| compound | symmetry | functional | result |
|---|---|---|---|
| ZrTi2Cu2Zn2 | C2/m | r²SCAN | density of electronic states at ε_F 0.60 per eV per atom |
| tetragonal YMg12 | I4/mmm | r²SCAN | compression modulus 41 GPa |
| tetragonal MoCo2Ru | P4/mmm | r2SCAN+SOC | μ_orb of Co (spins ∥ c) 0.065 μB; orbital contribution to the Co magnetic moment with spins oriented along the a axis 0.059 μB |
| monoclinic Rb3Cd2O4 | C2/m | r²SCAN | magnetization 0.061 T; spin polarization at the Fermi level -100 % |
| Sc4NiRu2Sn | R-3m | r²SCAN | density of electronic states at ε_F 0.40 per eV per atom |
| trigonal CsNi2S3 | P-3m1 | r²SCAN | single-crystal elastic constant C11 93.8 GPa; single-crystal elastic constant C12 27.9 GPa; single-crystal elastic constant C13 16.6 GPa; single-crystal elastic constant C33 38.1 GPa; single-crystal elastic constant C44 9.6 GPa; single-crystal elastic constant C14 1.5 GPa |
| monoclinic Li4Cu3O6 | Cm | r²SCAN | magnetic moment per atom 0.08 Bohr magnetons per atom |
| SrGaAl | P4/nmm | r²SCAN | calculated band gap 0.00 eV |
| Rb4BiNp3Te8 | R-3m | r2SCAN+rVV10 | formation energy per atom -1.25 eV atom⁻¹ |
| tetragonal Mn3Fe | P4/mmm | r²SCAN | magnetic moment per atom 1.54 Bohr magnetons per atom |
| hexagonal BaMg6Ga4 | P-6m2 | r²SCAN | electric field gradient (EFG) V_zz at barium nuclei -1.03 ×10²¹ V/m²; asymmetry parameter η of the Ba EFG tensor 0.00; magnitude of C_Q(Ba) 5.90 MHz; highest zero-field quadrupole resonance frequency of the Ba nuclei 2.95 MHz |
| triclinic CsMnS3 | P-1 | HSE | calculated spin-resolved band gap (one channel) 2.86 eV |
| orthorhombic Y3RuN | Cmcm | r²SCAN | average net Bader charge per Y atom 1.46 e; average net Bader charge per Ru atom -2.39 e; average net Bader charge per N atom -2.00 e |
| triclinic CdGaF5·7H2O | P-1 | r2SCAN+rVV10 | electron effective mass at 19° from the normal to the ab plane 0.51 m_e; effective mass m_n* for electrons 17° away from [11−1] 0.52 m_e; effective mass m_n* for electrons 16° away from [1−10] 0.53 m_e |
| trigonal CsKRhCl6 | P312 | HSE | calculated E_g^dir 1.59 eV |
| tetragonal MnFeCrO4 | P4122 | r2SCAN+U shifted to the HSE06 gap | long-wavelength index of refraction 2.23; high-frequency relative permittivity 4.96; n(589 nm) 2.38; double refraction at long wavelengths 0.004; birefringence at a wavelength of 589 nm 0.013; direct absorption onset at α = 1 μm⁻¹ 2.71 eV |